Simulation summary

first transition state in the aqueous cleavage of the Si-Si bond of Si(SiH3)3-SiH3 (a cluster model of silicon) by HF2⁻, 3 further explicit waters, etchant at 1 mol/L, associative path; at this point: Si-F forms and 2 H transfers by ωB97M-V/SMD//B3LYP-D4 => WBI of the Si–Si bond to the leaving group 0.97, IAO-derived charge of the silicon center 0.11 e, intrinsic atomic orbital (IAO) charge of the departing silicon 0.40 e, WBI of the forming Si–F bond 0.19
fluorinated silicate glass (SiOF) containing 7 at.% F (Si₃₆F₈O₆₈ cell), reaction Si-F + HBr → Si-Br + HF of one molecule with one Si-F bond, at one 1.59 Å Si–F bond selected for a low transition-state energy, attacked Si coordinated by 1 F and 3 O, leaving F by 1 Si by r2SCAN on r2SCAN+rVV10 geometries (remark: not checked against measurements; the glass is a bond-switching model) => encounter complex energy relative to the infinitely separated molecule and glass 0.06 eV